First-principles data

LAK on r²SCAN geometries predicts that an O atom (bonded to 1 In, 2 Ga and 1 Zn at 1.85 to 2.50 Å) in amorphous InGaZnO4 of low density (5.53 g/cm³) (defect-free, quenched sample 8) (remark: such values missed their lab check; a learned potential made the glass) has a quadrupole coupling C_Q of ¹⁷O of 2.56 MHz.